Computed values

When ordered Na$_{0.5}$Li$_{0.5}$AlO$_2$ in R-3m is calculated with r2SCAN+U ΔSCF, scaled to measurement, the energy of Eu²⁺'s lowest 4f-5d absorption is 2.46 eV and the energy of Eu²⁺'s 5d-4f emission is 2.23 eV.
When cubic potassium hexafluorosilicate in Fm-3m is calculated with r2SCAN+U ΔSCF, scaled to measurement, the energy of Eu²⁺'s lowest 4f-5d absorption is 3.90 eV.
When SrHI in P4/nmm is calculated with r2SCAN+U ΔSCF, scaled to measurement, the energy of Eu²⁺'s lowest 4f-5d absorption is 2.64 eV and the energy of Eu²⁺'s 5d-4f emission is 2.22 eV.